{"formula": "La₂Cu₃Zn₄Ga intermetallic", "sg": "P4̄m2", "xc": "DFT (r2SCAN)", "Vzz(La) [×10²¹ V/m²]": 4.20, "(Vxx − Vyy)/Vzz at the La site": 0.68, "modulus of the lanthanum nuclear quadrupole coupling e²Qq/h [MHz]": 20.9, "highest nuclear quadrupole resonance frequency of lanthanum [MHz]": 4.26, "Vzz(Ga) [×10²¹ V/m²]": -5.66, "(Vxx − Vyy)/Vzz at the Ga site": 0.00}
{"formula": "K2GeTeO6", "sg": "R3", "xc": "DFT (r2SCAN)", "r²SCAN energy gap without spin-orbit interaction [eV]": 3.69}
{"formula": "C₂₆H₃₈N₆S₂", "sg": "P1̄", "xc": "r²SCAN + spin-orbit coupling", "spin splitting of the valence band [meV]": 0.00, "valence-band spin-splitting coefficient α [eV Å]": 0.00, "spin-splitting energy ΔE (CB) [meV]": 0.00, "coefficient α of the linear-in-k spin splitting in the conduction band [eV Å]": 0.00}
{"formula": "Cu₃SeS₂", "sg": "Cmcm", "xc": "DFT (r2SCAN)", "bare plasma frequency ωpl [eV]": 3.40, "r.m.s. Fermi speed [×10⁵ m/s]": 5.34, "product of resistivity and mean free path [×10⁻¹⁶ Ω m²]": 23.0, "lowest Drude plasma frequency [eV]": 1.25, "Drude plasma energy (maximum over directions) [eV]": 4.08, "resistivity–mean free path product along the best axis [×10⁻¹⁶ Ω m²]": 15.9}
{"formula": "K₂Zn(SeO₃)₂", "sg": "R3̄m", "xc": "DFT (r2SCAN)", "ab-plane hole mass [m_0]": 4.7}
{"formula": "ordered PtBr₀.₅Cl₀.₅", "sg": "R3m", "xc": "r²SCAN+rVV10", "nearest-neighbour Pt–Cl distance [angstrom]": 2.49, "first-neighbor distance r(Pt–Pt) [angstrom]": 2.56, "nearest-neighbour Pt–Br distance [angstrom]": 2.57}
{"formula": "LaHCl₂", "sg": "R3m", "xc": "r²SCAN+rVV10", "mean Bader charge on lanthanum atoms [e]": 2.01, "mean Bader charge on hydrogen atoms [e]": -0.59, "mean Bader charge on chlorine atoms [e]": -0.71}
{"formula": "LiY₃SiS₇", "sg": "P6₃", "xc": "hybrid DFT (HSE06)", "calculated Eg (direct) [eV]": 3.32, "calculated E_gap with SO coupling [eV]": 3.21}